First-principles data

DFT-HSE06 predicts that Mg₄AsCl₅ in Cmmm, #65 has a calculated energy band gap of 3.29 eV.
PET-MAD gives the (001) face of BaLa₂Al₂Si₂ in Immm, #71 a transition-state energy for NH₃ dissociation (MLIP energies and geometries) of -0.23 eV, an adsorption energy of intact NH₃ from a machine-learned potential, with geometries optimized by the same potential of -0.79 eV and a NH₃ dissociation final-state energy E_FS (adjacent fragments, ML potential energies and geometries) of -1.36 eV.